First-principles data

hexagonal YbIr₃B₂ (P6/mmm) was studied in r2SCAN, where its CIELAB lightness L* equals 74, its a* coordinate in CIELAB color space equals 0.00, its b* value equals 1 and its chroma (C*ab) equals 1.
Within r2SCAN, rhombohedral CoTi₃Se₆ (R-3) is found to have a max. atomic-sphere spin moment ms of 1.86 Bohr magnetons.
TlMgPO4·6H2O (Pmn21) was studied in r2SCAN+rVV10, where its CBM effective mass equals 1.10 m0.
cubic TiCrFeAl (F-43m) was studied in HSE06, where its calculated bandgap energy equals 1.33 eV.
Within r2SCAN, tetragonal ZnIn₄ (I4/m) is found to have a g(EF) of 0.41 per eV per atom.
monoclinic C₁₆H₁₄CdN₄O₂Se₂ (P2₁/c) was studied in r2SCAN+rVV10, where its Vzz(Se) equals 56.1 ×10²¹ V/m² and its quadrupole asymmetry parameter for selenium equals 0.23.
Within r2SCAN, tetragonal Sc₄BBi₂ (I4/mmm) is found to have a g(EF) of 0.69 per eV per atom.
Within r2SCAN, Ta3P6TeO24 (R3) is found to have a G of 27.3 GPa, a tensile modulus of 69.7 GPa, a Poisson's ratio ν of 0.28, a mass per unit volume of 4.19 g cm⁻³, a bulk modulus B of 50.0 GPa and a universal anisotropic index of 1.3.